First-principles data

compound & symmetry & system & theory & remark & result \\
\hline
(100) Sr$_{2}$TiO$_{3}$F$_{2}$ surface & No. 129 & 3.8 Å thick & r2SCAN+D3(BJ) & - & electron affinity (EA) 2.04 eV \\
(100) Pt$_{5}$NiGeSi$_{2}$ surface & No. 119 & 3.9 Å thick & PET-OMat-S (machine-learned potential) & - & surface energy per unit area 1.24 J/m^2 \\
Mg$_{3}$Zn$_{4}$O$_{7}$ & No. 44 & Ca$_{\mathrm{Mg}}$ center (site 2 of 2), sublattice concentration 1/6 & r2SCAN0 & - & calculated largest energy gap near the Fermi level 4.469 eV; calculated energy gap between occupied and unoccupied states 4.469 eV \\
magnesium metasilicate ilmenite & - & H$_{\mathrm{O}}$ center, sublattice concentration 1/42 & DFT-PBEsol & doubtful: the cell isn't fully relaxed & total magnetization of the cell 1 μB; highest spin moment of any atom 0.106 μB \\
Ru$_{4}$Al$_{3}$B$_{2}$ & No. 123 & V$_{\mathrm{Al}}^{0}$ center (next to 2 Al, 4 B and 8 Ru), supercell of 36 atoms & r2SCAN+SOC & - & density of states within about 0.4 eV of the Fermi energy 0.398 states/eV per atom \\
SrZn$_{2}$Al$_{2}$ & - & slab model of the (100) surface, film thickness ~8 Å, plane indexed on the ordered lattice, In replacing the outermost Al atoms & OFR2 & doubtful & density of states within about 0.2 eV of the Fermi energy 0.555 states/eV per atom \\
Pd$_{7}$ZnAs$_{2}$Te$_{2}$ & No. 139 & V$_{\mathrm{Pd}}^{0}$ center (6-fold site), 24-atom supercell, referenced to the pure elements & DFT-HSE06 & doubtful: it includes the strain energy of another functional's geometry & formation enthalpy 2.19 eV \\
Ga$_{4}$BiSb$_{3}$ & No. 215 & - & PET-MAD-S 1.6 (machine-learned potential) & - & volume 29.7 Å³ per atom \\
La3RhIn3Si2 & P31m & neutral Si vacancy, 27-atom cell, from the pure elements & DFT-PBEsol & - & formation enthalpy 1.59 eV \\
BaSr8As6 & R-3 & neutral As interstitial, 30-atom cell & DFT-r2SCAN & - & total magnetization of the cell 0.999 μB; highest spin moment of any atom 0.158 μB \\
stannite copper zinc germanium selenide & No. 121 & Ga$_{\mathrm{Ge}}$ center, sublattice concentration 1/4 & DFT-r2SCAN & - & substitutional energy -1.03 eV \\
MgVI4 & P2/m & sheet, 2 layers & HISS & - & net spin moment 0.50 Bohr magnetons per atom \\